Relaxed structures from a DFT study of an Al vacancy near the interface of pseudomorphic Al0.5Ga0.5N on GaN(0001)

They can include metastable forms and reference structures, such as a clean host or a free molecule. Learned potentials proposed many of the starting structures, and made any amorphous part.

A periodic cell (Al79Ga240N320, charge +1), relaxed in HSE06:
639
Lattice="12.7344 11.0283 0 -12.7344 11.0283 0 0 0 25.6158" pbc="T T T"
N 0.001 1.839 0.729
N -4.779 4.594 0.682
N -1.591 4.596 0.728
N 1.589 4.594 0.684
N 4.776 4.596 0.728
N -6.37 7.351 0.682
N -3.183 7.354 0.726
N -0.003 7.351 0.682
N 3.185 7.354 0.727
N 6.364 7.351 0.682
N -11.142 10.111 0.729
N -7.962 10.109 0.684
N -4.774 10.111 0.728
N -1.595 10.108 0.681
N 1.593 10.111 0.725
N 4.772 10.109 0.681
N 7.96 10.111 0.726
N 11.14 10.108 0.683
N -9.554 12.866 0.684
N -6.366 12.868 0.728
N -3.186 12.865 0.682
N 0.001 12.868 0.725
N 3.181 12.865 0.68
N 6.368 12.868 0.725
N 9.548 12.865 0.682
N -4.778 15.623 0.683
N -1.59 15.625 0.726
N 1.589 15.622 0.681
N 4.776 15.624 0.726
N -3.182 18.382 0.726
N -0.003 18.38 0.682
N 3.185 18.382 0.727
Ga -3.19 3.674 1.334
Ga 0.004 3.679 1.349
Ga 3.178 3.674 1.336
Ga -4.781 6.43 1.334
Ga -1.588 6.437 1.348
Ga 1.586 6.431 1.335
Ga 4.78 6.437 1.348
Ga -9.547 9.193 1.349
Ga -6.373 9.187 1.335
Ga -3.179 9.193 1.347
Ga -0.006 9.188 1.334
Ga 3.188 9.194 1.347
Ga 6.361 9.188 1.334
Ga 9.554 9.193 1.348
Ga -7.965 11.945 1.336
Ga -1.597 11.945 1.334
Ga 4.769 11.945 1.333
Ga 11.136 11.945 1.335
Ga -4.771 11.951 1.348
Ga 1.596 11.951 1.347
Ga 7.963 11.95 1.347
Ga -6.363 14.708 1.349
Ga -3.189 14.702 1.334
Ga 0.004 14.707 1.347
Ga 3.178 14.701 1.333
Ga 6.371 14.707 1.347
Ga -4.781 17.459 1.334
Ga -1.588 17.464 1.348
Ga 1.586 17.458 1.334
Ga 4.78 17.464 1.347
Ga -0.006 20.215 1.335
Ga -11.138 11.95 1.35
N -3.187 3.675 3.295
N 0.001 3.678 3.305
N 3.181 3.675 3.298
N -4.778 6.432 3.295
N -1.591 6.435 3.303
N 1.589 6.433 3.296
N 4.777 6.435 3.304
N -9.55 9.191 3.305
N -6.37 9.189 3.296
N -3.182 9.191 3.303
N -0.003 9.19 3.294
N 3.185 9.192 3.302
N 6.364 9.19 3.294
N 9.551 9.192 3.303
N -11.141 11.949 3.306
N -7.962 11.947 3.298
N -4.774 11.949 3.304
N -1.594 11.947 3.294
N 1.593 11.949 3.302
N 4.773 11.947 3.294
N 7.96 11.949 3.303
N 11.14 11.947 3.296
N -6.366 14.706 3.305
N -3.186 14.704 3.294
N 0.001 14.706 3.302
N 3.181 14.703 3.294
N 6.368 14.706 3.302
N -4.778 17.461 3.295
N -1.591 17.463 3.303
N 1.589 17.46 3.295
N 4.777 17.462 3.303
N -0.003 20.218 3.296
Ga -0.002 1.838 3.929
Ga -4.776 4.596 3.932
Ga -1.595 4.596 3.928
Ga 1.592 4.597 3.933
Ga 4.774 4.596 3.929
Ga -6.367 7.352 3.931
Ga -3.186 7.352 3.929
Ga -0.001 7.354 3.931
Ga 3.182 7.354 3.928
Ga 6.368 7.354 3.931
Ga -11.145 10.108 3.929
Ga -7.958 10.11 3.933
Ga -4.776 10.109 3.928
Ga -1.591 10.11 3.932
Ga 1.59 10.11 3.928
Ga 4.775 10.111 3.932
Ga 7.957 10.109 3.929
Ga 11.142 10.11 3.932
Ga -9.551 12.867 3.934
Ga -6.368 12.866 3.929
Ga -3.182 12.867 3.931
Ga -0.001 12.866 3.928
Ga 3.184 12.867 3.931
Ga 6.365 12.866 3.928
Ga 9.55 12.867 3.932
Ga -4.774 15.625 3.931
Ga -1.593 15.623 3.928
Ga 1.592 15.623 3.932
Ga 4.773 15.622 3.928
Ga -3.185 18.38 3.929
Ga 0 18.38 3.932
Ga 3.182 18.378 3.928
N -0.001 1.838 5.892
N -4.777 4.595 5.891
N -1.595 4.596 5.888
N 1.592 4.597 5.893
N 4.774 4.596 5.891
N -6.368 7.351 5.89
N -3.185 7.352 5.889
N -0.002 7.354 5.89
N 3.182 7.354 5.888
N 6.368 7.354 5.89
N -11.144 10.109 5.892
N -7.959 10.11 5.893
N -4.776 10.109 5.888
N -1.593 10.11 5.89
N 1.591 10.11 5.888
N 4.775 10.11 5.89
N 7.958 10.11 5.889
N 11.141 10.109 5.89
N -9.551 12.867 5.896
N -6.368 12.866 5.891
N -3.183 12.867 5.89
N -0.001 12.866 5.888
N 3.183 12.867 5.89
N 6.366 12.866 5.888
N 9.549 12.867 5.89
N -4.774 15.625 5.889
N -1.592 15.623 5.888
N 1.591 15.623 5.89
N 4.774 15.622 5.888
N -3.184 18.381 5.889
N 0 18.38 5.891
N 3.182 18.378 5.888
Ga -3.185 3.677 6.52
Ga -0.004 3.678 6.515
Ga 3.183 3.678 6.52
Ga -4.776 6.433 6.52
Ga -1.594 6.434 6.52
Ga 1.591 6.438 6.518
Ga 4.774 6.437 6.518
Ga -9.552 9.186 6.515
Ga -6.365 9.188 6.518
Ga -3.184 9.19 6.52
Ga -0.001 9.192 6.52
Ga 3.182 9.192 6.52
Ga 6.367 9.192 6.52
Ga 9.549 9.19 6.521
Ga -11.145 11.947 6.52
Ga -7.958 11.947 6.52
Ga -4.773 11.946 6.517
Ga -1.591 11.948 6.52
Ga 1.591 11.948 6.52
Ga 4.774 11.948 6.521
Ga 7.957 11.948 6.52
Ga 11.139 11.947 6.518
Ga -6.365 14.706 6.515
Ga -3.183 14.705 6.52
Ga -0.001 14.704 6.52
Ga 3.183 14.704 6.521
Ga 6.365 14.704 6.52
Ga -4.775 17.463 6.52
Ga -1.593 17.461 6.52
Ga 1.591 17.46 6.52
Ga 4.774 17.459 6.52
Ga -0.003 20.217 6.519
N -3.185 3.676 8.48
N -0.005 3.679 8.477
N 3.183 3.678 8.486
N -4.775 6.432 8.48
N -1.594 6.434 8.482
N 1.59 6.439 8.477
N 4.775 6.439 8.48
N -9.552 9.185 8.477
N -6.365 9.187 8.478
N -3.184 9.19 8.482
N -0.001 9.193 8.479
N 3.182 9.192 8.482
N 6.367 9.193 8.479
N 9.55 9.191 8.483
N -11.144 11.947 8.49
N -7.959 11.947 8.486
N -4.773 11.946 8.479
N -1.591 11.948 8.479
N 1.591 11.948 8.482
N 4.774 11.948 8.479
N 7.957 11.948 8.482
N 11.138 11.946 8.478
N -6.364 14.707 8.476
N -3.183 14.705 8.479
N -0.001 14.704 8.482
N 3.183 14.704 8.48
N 6.366 14.704 8.482
N -4.775 17.463 8.48
N -1.594 17.461 8.482
N 1.591 17.46 8.48
N 4.774 17.459 8.482
N -0.004 20.216 8.478
Ga -0.011 1.842 9.1
Ga -4.777 4.595 9.11
Ga -1.598 4.597 9.112
Ga 1.584 4.603 9.097
Ga 4.781 4.602 9.099
Ga -6.367 7.349 9.109
Ga -3.187 7.352 9.113
Ga -0.003 7.357 9.108
Ga 3.181 7.355 9.111
Ga 6.37 7.357 9.109
Ga -11.145 10.099 9.1
Ga -7.957 10.1 9.097
Ga -4.776 10.108 9.111
Ga -1.592 10.111 9.11
Ga 1.589 10.11 9.113
Ga 4.775 10.112 9.111
Ga 7.957 10.11 9.113
Ga 11.141 10.109 9.11
Ga -9.55 12.868 9.099
Ga -6.36 12.87 9.099
Ga -3.18 12.868 9.108
Ga -0.001 12.866 9.113
Ga 3.184 12.867 9.111
Ga 6.364 12.866 9.113
Ga 9.547 12.868 9.109
Ga -4.771 15.627 9.108
Ga -1.592 15.622 9.113
Ga 1.592 15.622 9.11
Ga 4.773 15.62 9.113
Ga -3.185 18.381 9.113
Ga -0.001 18.378 9.109
Ga 3.182 18.374 9.112
N -0.011 1.844 11.063
N -4.776 4.595 11.069
N -1.599 4.596 11.077
N 1.583 4.603 11.057
N 4.782 4.6 11.062
N -6.366 7.348 11.068
N -3.19 7.352 11.075
N -0.003 7.357 11.068
N 3.179 7.351 11.076
N 6.372 7.357 11.068
N -11.144 10.098 11.063
N -7.958 10.099 11.057
N -4.781 10.108 11.076
N -1.593 10.112 11.069
N 1.588 10.108 11.075
N 4.776 10.111 11.07
N 7.957 10.109 11.075
N 11.146 10.112 11.072
N -9.548 12.869 11.094
N -6.361 12.872 11.062
N -3.179 12.869 11.068
N -0.002 12.865 11.075
N 3.184 12.867 11.069
N 6.362 12.864 11.075
N 9.549 12.869 11.069
N -4.771 15.628 11.07
N -1.594 15.621 11.075
N 1.593 15.622 11.07
N 4.771 15.619 11.075
N -3.185 18.381 11.075
N 0.001 18.378 11.069
N 3.18 18.375 11.076
Ga -11.15 11.944 11.642
Ga -3.191 3.675 11.71
Ga -0.004 3.682 11.693
Ga 3.181 3.69 11.656
Ga -4.778 6.428 11.71
Ga -1.594 6.438 11.699
Ga 1.583 6.441 11.705
Ga 4.78 6.443 11.694
Ga -9.549 9.184 11.693
Ga -6.367 9.18 11.705
Ga -3.182 9.192 11.7
Ga -0.005 9.194 11.71
Ga 3.184 9.195 11.7
Ga 6.365 9.193 11.71
Ga 9.551 9.192 11.7
Ga -7.95 11.94 11.656
Ga -4.767 11.948 11.694
Ga -1.592 11.947 11.71
Ga 1.593 11.949 11.7
Ga 4.771 11.946 11.711
Ga 7.956 11.949 11.699
Ga 11.133 11.947 11.706
Ga -6.361 14.71 11.69
Ga -3.183 14.704 11.71
Ga 0.002 14.704 11.7
Ga 3.18 14.7 11.711
Ga 6.366 14.703 11.7
Ga -4.776 17.464 11.71
Ga -1.592 17.46 11.699
Ga 1.588 17.455 11.71
Ga 4.777 17.457 11.699
Ga -0.005 20.211 11.706
N 3.151 3.983 13.588
N -11.377 11.812 13.569
N -7.711 11.767 13.588
N -3.218 3.658 13.681
N 0.019 3.702 13.659
N -4.801 6.406 13.68
N 1.545 6.448 13.678
N -1.565 6.456 13.657
N 4.815 6.478 13.653
N -6.38 9.143 13.678
N -9.52 9.193 13.659
N -3.151 9.208 13.657
N -0.035 9.184 13.679
N 3.213 9.214 13.657
N 6.338 9.182 13.68
N 9.579 9.208 13.657
N -1.616 11.932 13.679
N 4.742 11.931 13.68
N 11.088 11.929 13.679
N -4.72 11.961 13.653
N 1.623 11.966 13.656
N 7.981 11.966 13.656
N -6.328 14.729 13.655
N -3.212 14.687 13.68
N 0.03 14.721 13.657
N 3.152 14.685 13.681
N 6.396 14.72 13.657
N -4.805 17.449 13.681
N 1.559 17.437 13.681
N -1.566 17.473 13.656
N 4.807 17.471 13.658
N -0.043 20.18 13.68
Ga -0.066 1.876 14.302
Al -4.781 4.589 14.263
Ga -1.612 4.609 14.278
Ga 4.839 4.643 14.297
Al 1.518 4.655 14.288
Al -6.36 7.326 14.264
Ga -3.186 7.355 14.277
Al -0.018 7.375 14.264
Ga 3.184 7.367 14.276
Al 6.377 7.37 14.263
Ga -11.144 10.033 14.302
Al -7.946 10.016 14.288
Ga -4.767 10.105 14.276
Al -1.595 10.115 14.263
Ga 1.593 10.116 14.276
Al 4.773 10.113 14.262
Ga 7.961 10.115 14.276
Al 11.135 10.105 14.263
Ga -6.297 12.9 14.297
Al -3.166 12.869 14.264
Ga 0.007 12.868 14.276
Al 3.181 12.865 14.263
Ga 6.363 12.867 14.276
Al 9.529 12.868 14.264
Al -4.761 15.633 14.263
Ga -1.587 15.621 14.277
Al 1.59 15.616 14.263
Ga 4.776 15.616 14.277
Ga -3.179 18.384 14.276
Al -0.009 18.36 14.264
Ga 3.184 18.355 14.279
N 0.015 1.858 16.242
N -4.81 4.574 16.16
N -1.567 4.613 16.236
N 1.547 4.584 16.168
N 4.812 4.62 16.239
N -6.4 7.327 16.16
N -0.039 7.339 16.16
N 6.337 7.338 16.159
N -3.158 7.369 16.235
N 3.211 7.37 16.235
N -11.119 10.113 16.242
N -7.992 10.078 16.168
N -4.749 10.126 16.235
N -1.627 10.093 16.16
N 1.619 10.127 16.235
N 4.742 10.091 16.159
N 7.987 10.128 16.235
N 11.109 10.09 16.16
N -3.213 12.849 16.159
N 3.15 12.847 16.159
N 9.512 12.849 16.16
N -6.329 12.887 16.24
N 0.029 12.883 16.235
N 6.393 12.883 16.235
N -4.808 15.606 16.159
N -1.564 15.638 16.235
N 1.558 15.603 16.16
N 4.802 15.638 16.235
N -3.155 18.397 16.235
N -0.035 18.355 16.16
N 3.211 18.394 16.236
N -9.585 12.848 16.426
Ga -3.199 3.671 16.809
Al -0.006 3.684 16.818
Ga 3.174 3.733 16.818
Ga -4.784 6.423 16.808
Al -1.591 6.44 16.804
Ga 1.576 6.448 16.814
Al 4.784 6.453 16.807
Al -9.548 9.182 16.818
Ga -6.364 9.17 16.814
Al -3.177 9.193 16.802
Ga -0.012 9.192 16.807
Al 3.188 9.198 16.801
Ga 6.357 9.191 16.807
Al 9.551 9.192 16.802
Al -11.2 11.914 16.825
Ga -7.916 11.912 16.819
Al -4.755 11.947 16.807
Ga -1.597 11.943 16.807
Ga 4.763 11.943 16.806
Ga 11.111 11.937 16.813
Al 1.597 11.951 16.801
Al 7.957 11.951 16.803
Al -6.354 14.713 16.816
Ga -3.191 14.7 16.808
Al 0.005 14.706 16.802
Ga 3.173 14.696 16.806
Al 6.37 14.706 16.802
Ga 1.58 17.449 16.809
Ga -4.784 17.459 16.808
Al -1.59 17.46 16.803
Al 4.78 17.458 16.804
Ga -0.025 20.197 16.813
N 0.031 3.697 18.703
N -1.559 6.454 18.696
N 4.809 6.455 18.697
N -9.518 9.208 18.703
N -3.151 9.21 18.695
N 3.216 9.21 18.694
N 9.584 9.21 18.695
N -11.119 11.961 18.707
N -4.741 11.967 18.697
N 1.625 11.967 18.694
N 7.991 11.967 18.695
N -6.334 14.725 18.702
N 0.033 14.724 18.695
N 6.4 14.724 18.695
N -1.56 17.48 18.695
N 4.808 17.48 18.696
N -3.217 3.658 18.766
N 3.151 3.668 18.773
N -4.808 6.414 18.765
N 1.558 6.418 18.766
N -6.398 9.169 18.767
N -0.033 9.174 18.764
N 6.335 9.173 18.764
N -7.984 11.924 18.773
N -1.624 11.93 18.764
N 4.742 11.929 18.764
N 11.107 11.929 18.767
N -3.217 14.686 18.765
N 3.151 14.686 18.764
N -4.808 17.444 18.764
N 1.559 17.442 18.765
N -0.035 20.198 18.767
Ga -0.004 1.847 19.349
Al -4.784 4.591 19.337
Ga -1.59 4.604 19.342
Al 1.579 4.599 19.345
Ga 4.789 4.607 19.347
Al -6.373 7.345 19.339
Ga -3.177 7.358 19.338
Al -0.01 7.353 19.338
Ga 3.191 7.361 19.34
Al 6.363 7.352 19.337
Ga -11.137 10.102 19.349
Al -7.964 10.097 19.345
Ga -4.766 10.113 19.341
Al -1.599 10.107 19.336
Ga 1.599 10.116 19.336
Al 4.768 10.107 19.335
Ga 7.966 10.115 19.337
Al 11.133 10.104 19.34
Al -9.557 12.863 19.334
Ga -6.351 12.874 19.347
Al -3.187 12.864 19.338
Ga 0.008 12.871 19.336
Al 3.177 12.863 19.335
Ga 6.373 12.871 19.337
Al 9.539 12.864 19.339
Al -4.778 15.623 19.339
Ga -1.583 15.627 19.337
Al 1.585 15.618 19.336
Ga 4.782 15.626 19.337
Ga -3.176 18.386 19.337
Al -0.008 18.372 19.339
Ga 3.191 18.378 19.342
N -4.812 4.575 21.227
N 1.555 4.576 21.231
N -6.403 7.332 21.228
N -0.036 7.332 21.228
N 6.331 7.332 21.227
N -7.995 10.088 21.232
N -1.628 10.09 21.227
N 4.739 10.089 21.226
N 11.107 10.089 21.229
N -9.587 12.846 21.224
N -3.22 12.846 21.228
N 3.148 12.846 21.226
N 9.515 12.846 21.228
N -4.811 15.604 21.229
N 1.556 15.603 21.226
N -0.036 18.36 21.228
N 0.028 1.856 21.302
N -1.563 4.613 21.299
N 4.805 4.614 21.3
N -3.155 7.37 21.296
N 3.213 7.37 21.297
N -11.114 10.126 21.302
N -4.746 10.127 21.298
N 1.621 10.127 21.295
N 7.989 10.127 21.296
N -6.337 12.884 21.301
N 0.029 12.884 21.295
N 6.396 12.884 21.295
N -1.562 15.641 21.296
N 4.805 15.641 21.296
N -3.154 18.398 21.296
N 3.213 18.397 21.298
Ga -3.196 3.671 21.869
Al 0.003 3.681 21.873
Ga 3.172 3.671 21.87
Ga -4.786 6.427 21.868
Al -1.588 6.438 21.87
Ga 1.58 6.43 21.87
Al 4.78 6.439 21.871
Al -9.546 9.191 21.873
Ga -6.377 9.183 21.87
Al -3.178 9.194 21.869
Ga -0.011 9.186 21.867
Al 3.188 9.195 21.868
Ga 6.356 9.186 21.867
Al 9.554 9.193 21.869
Ga -7.97 11.942 21.87
Ga -1.602 11.942 21.867
Ga 4.764 11.942 21.866
Ga 11.129 11.941 21.871
Al -11.138 11.951 21.871
Al -4.769 11.95 21.871
Al 1.596 11.951 21.867
Al 7.962 11.95 21.868
Al -6.361 14.709 21.872
Ga -3.194 14.699 21.868
Al 0.005 14.707 21.867
Ga 3.172 14.698 21.866
Al 6.371 14.707 21.867
Ga -4.786 17.457 21.868
Al -1.588 17.464 21.869
Ga 1.58 17.454 21.868
Al 4.78 17.463 21.869
Ga -0.013 20.211 21.871
N -3.218 3.657 23.825
N 0.034 3.697 23.764
N 3.149 3.656 23.825
N -4.81 6.414 23.824
N 1.557 6.414 23.825
N -1.558 6.454 23.762
N 4.81 6.454 23.763
N -9.517 9.211 23.764
N -6.402 9.171 23.825
N -3.149 9.211 23.762
N -0.035 9.171 23.823
N 3.218 9.211 23.761
N 6.332 9.171 23.823
N 9.585 9.211 23.762
N -7.994 11.928 23.825
N -1.627 11.928 23.823
N 4.741 11.928 23.822
N 11.108 11.928 23.826
N -11.108 11.968 23.763
N -4.741 11.968 23.763
N 1.626 11.968 23.76
N 7.993 11.968 23.761
N -6.333 14.725 23.764
N -3.218 14.685 23.824
N 0.034 14.725 23.761
N 3.149 14.685 23.822
N 6.402 14.725 23.761
N -4.81 17.442 23.824
N 1.557 17.442 23.824
N -1.558 17.482 23.762
N 4.81 17.482 23.762
N -0.035 20.199 23.826
Ga 0.005 1.841 24.394
Al -4.78 4.593 24.4
Ga -1.588 4.599 24.393
Al 1.587 4.594 24.402
Ga 4.78 4.599 24.393
Al -6.372 7.35 24.401
Ga -3.179 7.356 24.392
Al -0.005 7.351 24.4
Ga 3.188 7.357 24.392
Al 6.363 7.351 24.4
Ga -11.138 10.113 24.394
Al -7.963 10.107 24.402
Ga -4.77 10.113 24.393
Al -1.596 10.108 24.399
Ga 1.596 10.113 24.39
Al 4.771 10.108 24.399
Ga 7.963 10.113 24.391
Al 11.137 10.107 24.402
Al -9.555 12.865 24.403
Ga -6.362 12.87 24.394
Al -3.187 12.865 24.4
Ga 0.005 12.87 24.39
Al 3.179 12.864 24.398
Ga 6.371 12.87 24.39
Al 9.545 12.864 24.401
Al -4.779 15.622 24.401
Ga -1.587 15.627 24.391
Al 1.587 15.621 24.399
Ga 4.78 15.626 24.391
Ga -3.179 18.384 24.392
Al -0.005 18.378 24.401
Ga 3.188 18.383 24.393
